At the DFT-PBEsol level, tetragonal intermetallic LaYAl2 (P4/mmm) shows a DOS within ~0.2 eV of E_F of 0.415 states/eV per atom and an average v_F of 4.550 10⁵ m/s. According to rev-vdW-DF2, rhombohedral intermetallic Au2AgSn (R3m) has a DOS within ~0.2 eV of E_F of 0.308 states/eV per atom. According to DFT-HSE06, rhombohedral GaIn3NAs3 (R3m) has a DOS within ~0.2 eV of E_F of 0.084 states/eV per atom. At the DFT (LDA) level, tetragonal intermetallic Mn3FePt4 (P4/mmm) (remark: not the ground state; doubtful: the cell isn't fully relaxed) shows a DOS within ~0.2 eV of E_F of 1.336 states/eV per atom, a spin polarization near the Fermi level of 41.52 % and a highest spin magnetic moment among all atomic sites of 2.583 μ_B. According to optB88-vdW, Nb3AlN (Cmcm) (on the lattice of Nb3GaN) has a DOS within ~0.2 eV of E_F of 0.528 states/eV per atom. According to DFT-r2SCAN, hexagonal intermetallic TaTiIr6 (P-6m2) has a DOS within ~0.2 eV of E_F of 0.565 states/eV per atom. At the BEEF-vdW level, tetragonal platinum aluminum silicide PtAl4Si (P4/mmm) shows a DOS within ~0.2 eV of E_F of 0.286 states/eV per atom. According to DFT-PBEsol, MnCo2InN (P4/mmm) (+1.6% uniaxial strain along [001], other dimensions held) has a DOS within ~0.2 eV of E_F of 0.938 states/eV per atom, a spin polarization near the Fermi level of -17.98 %, a highest spin magnetic moment among all atomic sites of 2.452 μ_B, a magneto-crystalline anisotropy energy per atom (positive values indicate an easy axis) of -0.102 meV per atom, a magneto-crystalline anisotropy energy (MAE) per volume (positive values favour an easy axis) of -1.434 MJ/m³ and an orbital moment of the most magnetic element of 0.018 μ_B. At the DFT-r2SCAN level, orthorhombic hafnium cobalt nickel silicide Hf2Co3NiSi4 (C222) shows a DOS within ~0.2 eV of E_F of 0.568 states/eV per atom, a G_VRH of 108.1 GPa, a Hill-averaged Young's modulus of 275.1 GPa, a VRH Poisson's ratio of 0.273, a longitudinal wave speed c_L in a polycrystal of 6.232 km/s and a speed of sound (shear waves, polycrystal) of 3.482 km/s. According to rMGGAC, tetragonal In2SbAl2P5 (I-4m2) (using the In2GaAl2P5 cell parameters) has a DOS within ~0.2 eV of E_F of 0.215 states/eV per atom. At the LAK level, rhombohedral intermetallic Ta2W4Mo (R-3m) shows a DOS within ~0.2 eV of E_F of 0.350 states/eV per atom. At the DFT-PBEsol level, D022 Al3V (shear strain of +2.4% between the [100] and [001] directions) shows a DOS within ~0.2 eV of E_F of 0.256 states/eV per atom, an average v_F of 1.992 10⁵ m/s, a strain energy of 2.767 meV per atom and a shear stress σ_s of 2.551 GPa. According to SOGGA, hexagonal barium ruthenium oxide BaRuO3 (P63mc) has a DOS within ~0.2 eV of E_F of 0.701 states/eV per atom. According to DFT-r2SCAN, trigonal calcium rhodium sulfide CaRh2S6 (P-31m) (remark: doubtful: the average over energy may be far from the value at the Fermi level itself, and can even change the other way) has a DOS within ~0.2 eV of E_F of 0.419 states/eV per atom. At the SCAN+rVV10 level, NbCr3C4 (Pm-3m) shows a DOS within ~0.2 eV of E_F of 0.514 states/eV per atom, a spin polarization near the Fermi level of 77.87 % and a highest spin magnetic moment among all atomic sites of 2.398 μ_B. At the DFT-PBEsol level, tetragonal CuSiP2 (I-42d) shows a DOS within ~0.2 eV of E_F of 0.529 states/eV per atom, a C11 of 104.9 GPa, a C12 of 114.7 GPa, a C13 of 88.35 GPa, a C33 of 138.7 GPa and a C44 of 24.36 GPa.